First-principles data

vdW-DF2 gives Zn_Al in rhombohedral AlLuB₂O₆ (R3̄) (1 out of 4) a total magnetization of the cell of 0.999 μB and a maximum local spin moment of 0.106 μB.

HSE06 hybrid DFT predicts that a 2D sheet of Zr₆S₃Se₈Cl (intermediate defect pair) (remark: doubtful) has a total magnetization of the cell of 0.000 μB.

DFT (PBEsol) gives Sc_Cd in chalcopyrite cadmium silicon arsenide (1 out of 8) (remark: doubtful: the moment doesn't fit the electron count, so bands are partly filled on this k-mesh) a total magnetization of the cell of 0.703 μB and a maximum local spin moment of 0.242 μB.

DFT (PBEsol) predicts that neutral Y_K in cubic YKFr₂Br₆ (Fm3̄m) (40-atom supercell) (remark: doubtful: the moment doesn't fit the electron count, so bands are partly filled on this k-mesh) has a total magnetization of the cell of 1.755 μB and a maximum local spin moment of 0.580 μB.